Computed values

- HfNiGe [F-43m], (110) surface, 12.3 Å film: LDA ionization potential (IP) 4.33 eV
- PtTeSe4 [C2/m], sheet, 1 layer: EV93 ionization potential (IP) 4.83 eV
- RbS4TlY2(11-20) slab [P-6m2, #187], 8.0 Å slab: HSE06 ionization potential (IP) 4.96 eV
- ordered Rb0.8K0.2I(100) slab [I4/mmm, #139], 10.2 Å slab: LDA ionization potential (IP) 5.47 eV